Calculated properties

| Formula | Space group | Case | Method | Theoretical minimum direct band gap [eV] |
|---|---|---|---|---|
| calcite-type GaBO3 | R-3c | - | revPBE | 3.62 |
| zircon GdVO<sub>4</sub> | - | - | r2SCANh | 4.29 |
| silver vanadium oxide Ag<sub>3</sub>VO<sub>4</sub> | C2/c | r2SCAN-optimized structure | DFT-HSE06 | 2.45 |
| tetragonal CsO2 | I4/mmm | - | HSEsol | 2.39 |